Simulation summary

PBE0-D3(BJ) run on gaseous Si3H8 finished: permanent electric dipole moment = 0.09 D, orbital energy of the HOMO = -8.02 eV, calculated HOMO-LUMO energy gap = 7.62 eV, ZPE = 173.0 kJ/mol, entropy at 298 K and standard pressure = 343 J/(mol K), calculated harmonic wavenumber of the strongest IR absorption band = 2220 1/cm
ωB97M-V without VV10//ωB97X-D3(BJ) run on gaseous RuF2Cl, name: chlorodifluororuthenium finished: net dipole moment = 2.12 D
PBE0-D3(BJ) run on gaseous Pd(PF3)3 finished: permanent electric dipole moment = 0.00 D, orbital energy of the HOMO = -7.87 eV, calculated HOMO-LUMO energy gap = 5.34 eV, ZPE = 79.6 kJ/mol, entropy at 298 K and standard pressure = 583 J/(mol K), calculated harmonic wavenumber of the strongest IR absorption band = 887 1/cm
PBE0-D3(BJ) run on gaseous Mo(OMe)5 finished: permanent electric dipole moment = 1.13 D, orbital energy of the HOMO = -5.62 eV, calculated HOMO-LUMO energy gap = 3.47 eV, ZPE = 550.5 kJ/mol, entropy at 298 K and standard pressure = 570 J/(mol K), calculated harmonic wavenumber of the strongest IR absorption band = 1106 1/cm
ωB97M-V without VV10//ωB97X-D3(BJ) run on gaseous TaO(OH)2, name: dihydroxooxotantalum finished: net dipole moment = 1.87 D
ωB97M-V without VV10//ωB97X-D3(BJ) run on gaseous ScCl2I, name: dichloroiodoscandium finished: net dipole moment = 0.06 D
ωB97M-V without VV10//ωB97X-D3(BJ) run on gaseous SbH2(iPr), name: dihydrido(isopropyl)antimony finished: net dipole moment = 0.96 D
ωB97M-V without VV10//ωB97X-D3(BJ) run on gaseous SiOF2, name: difluorooxosilicon finished: net dipole moment = 2.43 D
ωB97M-V without VV10//ωB97X-D3(BJ) run on gaseous HfBr(NMe2)3, name: bromotris(dimethylamido)hafnium finished: net dipole moment = 3.19 D
PBE0-D3(BJ) run on gaseous Y(iPr-fmd)3, iPr-fmd: N,N'-diisopropylformamidinato finished: permanent electric dipole moment = 0.00 D, orbital energy of the HOMO = -5.71 eV, calculated HOMO-LUMO energy gap = 5.52 eV, ZPE = 1699.1 kJ/mol, entropy at 298 K and standard pressure = 905 J/(mol K), calculated harmonic wavenumber of the strongest IR absorption band = 1634 1/cm
ωB97X-D3(BJ) run on gaseous TiH(CH3)Cl2 finished: net dipole moment = 1.76 D
ωB97M-V without VV10//ωB97X-D3(BJ) run on gaseous TaF4(NHMe), name: tetrafluoro(methylamido)tantalum finished: net dipole moment = 3.02 D
PBE0-D3(BJ) run on gaseous AlMe2Cl(NMe3) finished: permanent electric dipole moment = 5.74 D, orbital energy of the HOMO = -7.07 eV, calculated HOMO-LUMO energy gap = 6.59 eV, ZPE = 516.9 kJ/mol, entropy at 298 K and standard pressure = 460 J/(mol K), calculated harmonic wavenumber of the strongest IR absorption band = 686 1/cm
ωB97M-V without VV10//ωB97X-D3(BJ) run on gaseous n-C3F7OCF=CF2, name: perfluoro(propyl vinyl ether) finished: net dipole moment = 0.61 D, isotropic static electronic polarizability = 11.1 Å³
ωB97X-D3(BJ) run on gaseous GeCl3 finished: net dipole moment = 1.22 D
scalar-relativistic r2SCAN run on single gas-phase pair of neutral O and F atoms, lowest state found, positive when the dipole vector (− to +) points toward F (remark: the basis may hold a barely bound electron too tightly) finished: μ at 0.7 Å separation = 2.84 D
PBE0-D3(BJ) run on gaseous PtI4 (remark: a species has a lower, rearranged form) finished: permanent electric dipole moment = 0.07 D, orbital energy of the HOMO = -7.20 eV, calculated HOMO-LUMO energy gap = 1.61 eV, ZPE = 5.9 kJ/mol, entropy at 298 K and standard pressure = 448 J/(mol K), calculated harmonic wavenumber of the strongest IR absorption band = 227 1/cm
ωB97M-V without VV10//ωB97X-D3(BJ) run on gaseous ZnH(NEtMe), name: (ethylmethylamido)hydridozinc finished: net dipole moment = 0.48 D
PBE0-D3(BJ) run on gaseous RuF4 finished: permanent electric dipole moment = 0.00 D, orbital energy of the HOMO = -10.08 eV, calculated HOMO-LUMO energy gap = 3.99 eV, ZPE = 22.6 kJ/mol, entropy at 298 K and standard pressure = 339 J/(mol K), calculated harmonic wavenumber of the strongest IR absorption band = 727 1/cm
ωB97M-V without VV10//ωB97X-D3(BJ) run on gaseous ZrCl3Br, name: bromotrichlorozirconium finished: net dipole moment = 0.10 D
PBE0-D3(BJ) run on gaseous [AlCl2(NH2)]2 finished: permanent electric dipole moment = 0.00 D, orbital energy of the HOMO = -9.11 eV, calculated HOMO-LUMO energy gap = 8.16 eV, ZPE = 166.9 kJ/mol, entropy at 298 K and standard pressure = 438 J/(mol K), calculated harmonic wavenumber of the strongest IR absorption band = 879 1/cm
ωB97M-V without VV10//ωB97X-D3(BJ) run on gaseous InMe2I, name: iododimethylindium finished: net dipole moment = 3.34 D
ωB97M-V without VV10//ωB97X-D3(BJ) run on gaseous ZrCl3(NHtBu), name: (tert-butylamido)trichlorozirconium finished: net dipole moment = 3.76 D
ωB97X-D3(BJ) run on gaseous IrH(chd), chd: 1,3-cyclohexadiene finished: net dipole moment = 2.55 D